formula	space group	case	method	remark	result
MgCdSSe	Pm	(010) surface, 6.2 Å film	r²SCAN	-	computed smallest direct gap 2.730 eV
GaAgV2	P21/m	-	HSE06	-	volume 15 Å³ per atom
hcp Ni	P63/mmc	Fe substituting for Ni, 1 in 36	PBEsol	-	substitution energy -0.4 eV
Sn5S6	C2/m	-	PBEsol+D3(BJ)	doubtful: it includes the strain energy of another functional's geometry	energy of formation -0.5 eV per atom
NiGe2	Fm-3m	-	LDA	-	density of states within about 0.2 eV of the Fermi level 0.368 states/eV per atom; mean Fermi velocity 8.078 10⁵ m/s
MoScO2 (11-20) surface	R-3m	t_film = 7.6 Å	PBEsol	-	work function 2.2 eV
double perovskite TiNiLa2O6 (010) surface	-	t_film = 11.1 Å	optPBE-vdW	doubtful	net moment 0.0 μB per atom
In4Se3S2	C2/m	Sb replacing Se (5-fold site), x_Sb = 11.1%	r²SCAN+SOC	-	density of states within about 0.4 eV of the Fermi level 0.223 states/eV per atom
Sn2Pb3SeTe4	I4/mmm	-	optB88-vdW	-	volume 34 Å³ per atom
FeCo2B4	Immm	-	HISS	-	density of states within about 0.4 eV of the Fermi level 0.149 states/eV per atom; spin polarisation near the Fermi level 7.10 %; largest spin moment on one atom 2.893 μB
In6P5As	Pmm2	Al replacing In (site 4 of 4), 1/12 substitution	AM05	doubtful: it includes the strain energy of another functional's geometry	substitution energy -0.5 eV
Nb8FeCo7Si8	Fmm2	close pair	PBEsol	-	computed widest gap near the Fermi level 0.689 eV; computed gap between filled and empty levels 0.000 eV